First-principles data

r2SCAN run on Al2Pd8Se in P4/mmm finished: aluminum electric field gradient (Vzz) = -0.21 ×10²¹ V/m², η of the EFG at Al = 0.00, abs(CQ) for Al = 0.728 MHz, Al NQR frequency ν_NQR (highest line) = 0.218 MHz
r2SCAN run on Al3GaNiY in Cmcm finished: gallium electric field gradient (Vzz) = 5.41 ×10²¹ V/m², η of the EFG at Ga = 0.65, abs(CQ) for Ga = 22.4 MHz, Ga NQR frequency ν_NQR (highest line) = 12.0 MHz
r2SCAN run on Ti3Zn2O8 in R-3m finished: zinc electric field gradient (Vzz) = 1.88 ×10²¹ V/m², η of the EFG at Zn = 0.00, abs(CQ) for Zn = 5.53 MHz, Zn NQR frequency ν_NQR (highest line) = 1.66 MHz, titanium electric field gradient (Vzz) = 7.17 ×10²¹ V/m², η of the EFG at Ti = 0.28
r2SCAN run on AuAg2Ba6O in P21/c finished: silver electric field gradient (Vzz) = 4.37 ×10²¹ V/m², η of the EFG at Ag = 0.07, oxygen electric field gradient (Vzz) = -1.15 ×10²¹ V/m², η of the EFG at O = 0.86, abs(CQ) for O = 0.711 MHz, O NQR frequency ν_NQR (highest line) = 0.192 MHz
r2SCAN run on Al8ZrY3 in R3m finished: zirconium electric field gradient (Vzz) = 0.05 ×10²¹ V/m², η of the EFG at Zr = 0.00, abs(CQ) for Zr = 0.196 MHz, Zr NQR frequency ν_NQR (highest line) = 0.059 MHz
r2SCAN run on Dy3InN in Pm-3m finished: indium electric field gradient (Vzz) = 0.00 ×10²¹ V/m², nitrogen electric field gradient (Vzz) = 0.00 ×10²¹ V/m²
r2SCAN run on CsLuB4H16 in I41/a finished: cesium electric field gradient (Vzz) = -2.30 ×10²¹ V/m², η of the EFG at Cs = 0.00, abs(CQ) for Cs = 0.190 MHz, Cs NQR frequency ν_NQR (highest line) = 0.041 MHz, lutetium electric field gradient (Vzz) = 2.67 ×10²¹ V/m², η of the EFG at Lu = 0.00
r2SCAN+rVV10 run on C13H21ClO4 in P-1 finished: chlorine electric field gradient (Vzz) = 33.1 ×10²¹ V/m², η of the EFG at Cl = 0.01, abs(CQ) for Cl = 65.3 MHz, Cl NQR frequency ν_NQR (highest line) = 32.7 MHz
r2SCAN run on Mn3Ti3GeSi2 in P-62m finished: silicon electric field gradient (Vzz) = 0.47 ×10²¹ V/m², η of the EFG at Si = 0.00
r2SCAN+rVV10 run on Sr6N2Te3 in R-3c finished: strontium electric field gradient (Vzz) = 8.19 ×10²¹ V/m², η of the EFG at Sr = 0.33, abs(CQ) for Sr = 60.4 MHz, Sr NQR frequency ν_NQR (highest line) = 9.98 MHz, tellurium electric field gradient (Vzz) = -5.23 ×10²¹ V/m², η of the EFG at Te = 0.40
r2SCAN+rVV10 run on VBeCs2S4 in Fddd finished: cesium electric field gradient (Vzz) = 3.71 ×10²¹ V/m², η of the EFG at Cs = 0.49, abs(CQ) for Cs = 0.308 MHz, Cs NQR frequency ν_NQR (highest line) = 0.064 MHz, beryllium electric field gradient (Vzz) = 0.03 ×10²¹ V/m², vanadium electric field gradient (Vzz) = -5.49 ×10²¹ V/m²
r2SCAN run on RuZr3S6 in R-3 finished: ruthenium electric field gradient (Vzz) = 2.04 ×10²¹ V/m², η of the EFG at Ru = 0.00, abs(CQ) for Ru = 22.7 MHz, Ru NQR frequency ν_NQR (highest line) = 6.80 MHz, sulfur electric field gradient (Vzz) = 5.28 ×10²¹ V/m², η of the EFG at S = 0.54